1. Sc2In2YAlN6 in Cm: HSE06 theoretical band gap 2.8 eV
2. NbSiO4 in I41md, #109, lattice parameters set to SiGeO4 values: r²SCAN average nearest-neighbor distance 1.729 Å, avg. NN distance at the Nb site (6 neighbors) 1.948 Å